Calculated properties

| formula | system | theory | remark | segregation energy from substitutional solution in the NiAl bulk (negative when the solute is bound) [eV] |
|---|---|---|---|---|
| Σ5 (210)[001] symmetric tilt coincidence-site-lattice boundary in CsCl-type NiAl with Cl occupying the Ni site | X_Ni substitutional at the GB, distance to GB plane 2.7 Å, one X atom per 0.73 nm² | r²SCAN | not checked against measurements | -0.54 |